First-principles data

At the BEEF-vdW on rescaled rev-vdW-DF2 geometries level, Cu in place of one Ta atom 0.6 Å below the N-terminated ε-TaN(10-11) surface (remark: the same calculation in rev-vdW-DF2 missed its lab check on pure metals) shows a reaction energy ΔE for host + Cu(s) → Cu-substituted host + Ta(s) of 1.51 eV and an impurity segregation energy, E(this site) − E(same site type 3.7 Å deep) of -2.67 eV.